Calculated properties

## TaWCo4 (F-43m), alternating spin-up and spin-down (001) planes
DFT (LDA) results
remark: doubtful: it includes the strain energy of another functional's geometry
energy difference ΔE relative to the calculation started from ferromagnetic (FM) order: -2.21 meV per Co atom

## CdCoF4 (Cmmm), NM calculation
DFT-PBEsol results
remark: doubtful
energy difference ΔE relative to the calculation started from ferromagnetic (FM) order: 880.5 meV per Co atom